{"formula": "orthorhombic BiAlK", "sg": "Amm2", "xc": "r2SCAN meta-GGA", "crystal density [g/cm³]": 4.26, "signed distance to the hull of all other phases (positive above) [meV per atom]": 128, "cohesion energy [eV atom⁻¹]": 2.48, "D(E_F) [per eV per atom]": 0.09}
{"formula": "monoclinic ReHfBa2N5", "sg": "C2/m", "xc": "r2SCAN meta-GGA", "crystal density [g/cm³]": 7.48, "signed distance to the hull of all other phases (positive above) [meV per atom]": 101, "cohesion energy [eV atom⁻¹]": 5.67}
{"formula": "monoclinic Zn3Ag2O4", "sg": "Cc", "xc": "r2SCAN meta-GGA", "crystal density [g/cm³]": 6.70, "signed distance to the hull of all other phases (positive above) [meV per atom]": 22, "cohesion energy [eV atom⁻¹]": 3.51}
{"formula": "orthorhombic AlY3Sb4", "sg": "Pmn21", "xc": "r2SCAN+rVV10", "crystal density [g/cm³]": 5.47, "signed distance to the hull of all other phases (positive above) [meV per atom]": 30, "cohesion energy [eV atom⁻¹]": 4.58, "D(E_F) [per eV per atom]": 0.10}
{"formula": "Tl2Hg3Te4", "sg": "P21", "xc": "r2SCAN+rVV10", "crystal density [g/cm³]": 8.70, "cohesion energy [eV atom⁻¹]": 2.08}
{"formula": "rhombohedral AlNiBaSi2", "sg": "R-3m", "xc": "r2SCAN meta-GGA", "crystal density [g/cm³]": 4.62, "signed distance to the hull of all other phases (positive above) [meV per atom]": 17, "cohesion energy [eV atom⁻¹]": 4.46, "D(E_F) [per eV per atom]": 0.40}
{"formula": "monoclinic VRu2O5", "sg": "Pm", "xc": "r2SCAN+U", "crystal density [g/cm³]": 6.59, "signed distance to the hull of all other phases (positive above) [meV per atom]": 73, "D(E_F) [per eV per atom]": 0.43}
{"formula": "orthorhombic TiZr2N4", "sg": "Cmc21", "xc": "r2SCAN meta-GGA", "crystal density [g/cm³]": 5.99, "cohesion energy [eV atom⁻¹]": 6.76, "D(E_F) [per eV per atom]": 0.019}
{"formula": "monoclinic Cr2CdS3", "sg": "Cc", "xc": "r2SCAN meta-GGA", "crystal density [g/cm³]": 3.91, "signed distance to the hull of all other phases (positive above) [meV per atom]": 188, "cohesion energy [eV atom⁻¹]": 3.52}
{"formula": "R-Nb2O5", "sg": "C2/m", "xc": "r2SCAN+rVV10", "crystal density [g/cm³]": 4.53, "cohesion energy [eV atom⁻¹]": 6.87, "experimental value": "Nb2O5 (phase not stated): density = 4.6 g/cm³ (given as specific gravity), cohesive energy = 6.85 eV per atom (atomization enthalpy at 298 K, from measured heats, thermochemical cycle)"}
{"formula": "trigonal CrMg5As4", "sg": "P-3m1", "xc": "r2SCAN+rVV10", "crystal density [g/cm³]": 3.81, "signed distance to the hull of all other phases (positive above) [meV per atom]": 71, "cohesion energy [eV atom⁻¹]": 3.14, "D(E_F) [per eV per atom]": 0.14}
{"formula": "orthorhombic Pt4Si", "sg": "Cmmm", "xc": "r2SCAN meta-GGA", "crystal density [g/cm³]": 17.23, "signed distance to the hull of all other phases (positive above) [meV per atom]": 7, "cohesion energy [eV atom⁻¹]": 5.95, "D(E_F) [per eV per atom]": 0.49}